CaCrTi(PO4)3 (R3c) / r²SCAN+U / largest sphere-integrated spin magnetisation: 2.39 μ_B / avg. spin splitting (VBM − 1 eV to VBM): 0.002 eV / splitting between spin-up and spin-down bands averaged over the bottom 1 eV of empty states: 0.001 eV / ΔE (lowest non-altermagnetic order minus lowest altermagnetic order): 0.5 meV per magnetic atom
InGaGeF6 (#156) / r²SCAN+rVV10 / elastic tensor component C11: 75.4 GPa / elastic tensor component C12: 33.5 GPa / elastic tensor component C13: 10.8 GPa / elastic tensor component C33: 9.2 GPa / elastic tensor component C44: 12.5 GPa / elastic tensor component C14: -3.8 GPa